We ran r2SCAN-D4//ωB97X-D3(BJ) on the gas-phase addition MoO2I2 + SiH4 → MoO(SiH3)(OH)I2 (remark: not checked against measurements) and found that its molar reaction enthalpy ΔrH at T = 298 K is 50.3 kJ/mol.

We ran ωB97M-V//ωB97X-D3(BJ) on the gas-phase oxidative addition of CH4 to Mo(CO)5 to form MoH(CH3)(CO)5 (remark: this method missed its lab check on transition metals' reaction enthalpies) and found that its molar reaction enthalpy ΔrH at T = 298 K is 70.1 kJ/mol, its free enthalpy of reaction ΔrG at 100 °C and 1 bar is 116.0 kJ/mol, its free enthalpy of reaction ΔrG at 200 °C and 1 bar is 128.3 kJ/mol, its free enthalpy of reaction ΔrG at 300 °C and 1 bar is 140.3 kJ/mol and its free enthalpy of reaction ΔrG at 400 °C and 1 bar is 152.0 kJ/mol.